crystal & symmetry & system & method & remark & result & experiment \\
\hline
Y$_{4}$Bi$_{3}$Sb & Pm$\bar{3}$m & shear strain of +3% between the [110] and [001] directions & DFT (LDA) & doubtful & energy relative to the unstrained cell 0.712 meV/atom & - \\
ScAl$_{3}$C$_{3}$ & P6$_{3}$/mmc & - & PET-OMat-S (machine-learned potential) & - & energy of formation -0.41 eV/atom & - \\
ordered AlP$_{0.6}$As$_{0.4}$ & Cm & - & GFN1-xTB (tight binding) & - & volume 21.4 Å³/atom & - \\
ordered Si$_{0.125}$Ge$_{0.875}$ & Pmm2 & biaxial ε$_{∥}$ = +2%, (100) plane & GFN1-xTB (tight binding) & - & volume 24.7 Å³/atom & - \\
Cd$_{2}$SbCl & R$\bar{3}$m & fixed Cd$_{2}$AsCl cell & DFT (PBE) & - & density of states within about 0.2 eV of the Fermi level 0.292 states/eV per atom; mean Fermi velocity 7.098 10⁵ m/s & - \\
NbTiAlC & P3m1 & - & DFT (LDA) & doubtful: it includes the strain energy of another functional's geometry & energy relative to the P-3m1 order -9.493 meV/atom & - \\
brookite titania & - & biaxial ε$_{∥}$ = +1.6%, (010) plane & PBE0 & - & calculated smallest direct gap 4.534 eV & unstrained TiO2 (brookite, Pbca): band gap 3.2 eV (approximate) \\
Sn$_{3}$STe$_{2}$ & P$\bar{3}$m1 & uniaxial strain ∥ [0001]: -2% & DFT (PBE) & - & calculated band gap 0.00 eV & - \\
Ga$_{3}$Al$_{3}$As$_{2}$Sb$_{4}$ & Cm & -2.4% equibiaxial strain in (100), other strain components zero & PET-OMat-S (machine-learned potential) & - & energy relative to the unstrained cell 13.15 meV/atom; mean in-plane stress, positive in tension -3.352 GPa & - \\
TaNbAsP & Imm2 & +1% uniaxial strain along [100] & PET-OMat-S (machine-learned potential) & - & volume 16.9 Å³/atom & - \\
L10 NiCu & - & - & CHGNet 0.3.0 (machine-learned potential) & - & lowest optical phonon at the zone centre (negative if imaginary) 152.9 cm⁻¹ & - \\
K2SrH2Br2 & P4/mmm & at 4 GPa & r2SCAN+D3(BJ) & - & lattice constant a 4.438 Å; lattice constant c 9.220 Å; density 2.996 g/cm³; mean distance to the nearest neighbour 2.693 Å; shortest distance from Sr to its first shell of neighbours 2.219 Å; longest distance from Sr to its first shell of neighbours 2.219 Å & - \\
BC8 silicon & - & - & optB86b-vdW & - & energy relative to the C2/m structure 56.43 meV/atom & - \\
HfZrN2 & P-6m2 & - & DFT (PBEsol) & - & energy of formation -1.89 eV/atom & - \\
MnCoPd$_{2}$ & Pmmm & - & DFT (r2SCAN) & - & net moment 0.00 μB/atom & - \\
ferroelectric sodium nitrite & - & uniaxial strain ∥ [010]: -0.8% & DFT (PBEsol) & - & longest distance from N to its first shell of neighbours 1.262 Å; mean transverse strain 0.294 % & - \\